First-principles data

With DFT (PBEsol), we obtain for (Ga + Cl)-doped rutile TiO2 (16-f.u. cell, 1 Ti replaced with Ga, 1 O replaced with Cl) (lowest-energy configuration found, relaxed to zero stress, space group Cm, parent rutile axes with a ≤ b) (remark: not checked against measurements; the rutile cell can't hold a distortion that may lower it; the cell is polar, so this may be a frozen ferroelectric's response; undoped rutile TiO2 comes out much too soft; includes local shifts around the defects) an ionic polarization P_ion (nominal charges) of 20.5 μC cm⁻².
Calculations on an anatase TiO2 supercell of 16 formula units with 2 In and 1 Mo substituting for Ti (space group P-4m2, lowest-energy configuration sampled, fully relaxed at zero pressure, a ≤ b in the parent anatase frame) with DFT-LDA (remark: not checked against measurements; functionals disagree on whether it's polar; includes local shifts around the defects) yield an ionic polarization P_ion (nominal charges) of 0.0 μC cm⁻².
Calculations on perovskite BaZrO3 with 1 Zr replaced by Y and 1 O by F in a supercell of 8 formula units (lowest-energy configuration found, zero stress, space group Cm, pseudocubic axes with a ≤ b ≤ c) with r²SCAN+rVV10 (remark: not checked against measurements; the cell is polar, so this may be a frozen ferroelectric's response; includes local shifts around the defects) yield an ionic polarization P_ion (nominal charges) of 1.0 μC cm⁻².
Calculations on a perovskite SrHfO3 supercell of 8 formula units with 1 Sr replaced by Bi and another 1 by Na (most stable configuration found, fully relaxed, P1 symmetry, pseudocubic a ≤ b ≤ c) with DFT (PBEsol) (remark: not checked against measurements; functionals give different space groups; the cell is polar, so this may be a frozen ferroelectric's response; includes local shifts around the defects) yield an ionic polarization P_ion (nominal charges) of 6.9 μC cm⁻².
With r²SCAN+rVV10, we obtain for perovskite BaTiO3 with 1 La for Ba and 1 K for Ba in 8 formula units (lowest arrangement found, stress-free, space group Cm, pseudocubic axes a ≤ b ≤ c) (remark: not checked against measurements; the cell is polar, so this may be a frozen ferroelectric's response; includes local shifts around the defects) an ionic polarization P_ion (nominal charges) of 21.4 μC cm⁻².
Calculations on the perovskite polymorph of RbNbO3 (stress-free, space group Amm2, pseudocubic axes a ≤ b ≤ c) with DFT (PBEsol) (remark: not checked against measurements; the perovskite cell is probably only metastable; the soft mode is very sensitive to the pseudopotentials; the cell is polar, so this may be a frozen ferroelectric's response; one mode may be slightly unstable) yield an ionic polarization P_ion (nominal charges) of 30.5 μC cm⁻².
Calculations on an anatase TiO2 supercell of 16 formula units with 1 Bi and 1 Ta substituting for Ti (relaxed to zero stress, lowest-energy configuration sampled, SG P1, axes as in ideal anatase, a ≤ b) with DFT-LDA (remark: not checked against measurements; the cell is polar, so this may be a frozen ferroelectric's response; includes local shifts around the defects) yield an ionic polarization P_ion (nominal charges) of 4.5 μC cm⁻².
With DFT-LDA, we obtain for anatase TiO2 with 4 Zn for Ti and 8 Sb for Ti in 12 formula units (lowest arrangement found, stress-free, space group Cm, the ideal anatase cell's axes a ≤ b) (remark: not checked against measurements; includes local shifts around the defects) an ionic polarization P_ion (nominal charges) of 2.1 μC cm⁻².